According to DFT-HSE06, CsNa2SbSe4 in I-42m, no. 121 (+0.8% axial strain in the [100] direction) has a calculated minimum vertical band gap of 2.730 eV, a hole conductivity effective mass (directional harmonic mean) of 1.621 m₀, an E_strained − E_unstrained of 0.174 meV per atom and a σ_uniaxial (tensile > 0) of 0.211 GPa. According to B3LYP+SOC, ordered Ba0.8Sr0.2O in I4/m, no. 87 has a calculated minimum vertical band gap of 3.888 eV. According to GFN1-xTB (tight binding), a nanosheet of GaB3N2P2 has a calculated minimum vertical band gap of 1.452 eV. According to GW (G₀W₀@HSE06), NaLiWO4 in I-4 has a calculated minimum vertical band gap of 8.057 eV. According to SG4, PbSi4O9 in C2 has a calculated minimum vertical band gap of 3.669 eV. According to DFT-HSE06, CS2 in P42/mnm, no. 136 has a calculated minimum vertical band gap of 3.792 eV. According to CAM-B3LYP, Cs2LiAgBr2Cl2 in Pmm2 has a calculated minimum vertical band gap of 7.546 eV and an optical transition energy (median) of 13.57 eV. At the B3LYP level, TiSiC2 in P63mc, no. 186 shows a calculated minimum vertical band gap of 2.115 eV. At the DFT-HSE06 level, Y2CuAgSe4 in Pm, no. 6 shows a calculated minimum vertical band gap of 2.419 eV. At the evGW0@PBEsol level, InGa3Al2N6 in C222, no. 21 shows a calculated minimum vertical band gap of 2.986 eV. At the vdW-DF-C09 level, SnSb2Te4 in R-3m, no. 166 (-1.5% axial strain in the [1-100] direction) shows a calculated minimum vertical band gap of 0.279 eV. At the DFT-PBEsol level, rock-salt CsCl in Fm-3m shows a calculated minimum vertical band gap of 4.928 eV. Measurements on CsCl (Pm-3m) find a band gap of 8.2 eV. At the DD-r²SCANH level, Al2GeSe in I-42d, no. 122 shows a calculated minimum vertical band gap of 2.122 eV. According to HISS, C10H4Br4N2 in Cc, no. 9 has a calculated minimum vertical band gap of 4.678 eV. According to r²SCAN0, ordered Rb0.5Na2.5As in P3m1, no. 156 has a calculated minimum vertical band gap of 1.378 eV. At the rVV10 level, C20H14N2 in P-1, no. 2 (pressurized to 1 GPa) shows a calculated minimum vertical band gap of 2.016 eV.